DFT results

## α-cristobalite SiO2(101) with a single-silanol density of 4.9 nm⁻², band of the antisymmetric deformation of CH3 bonded to Mo (2 modes per cell) at the reacting site after the step O-MoCl4* + AlMe3 → O-MoMeCl3* + AlMe2Cl (earlier: MoCl5 binds at O-H and loses Cl as HCl), 1.6 nm² cell
GGA-PBEsol results
remark: not checked against measurements; the product may have lower forms
infrared intensity (per cell, field normal to the surface): 3.6 km/mol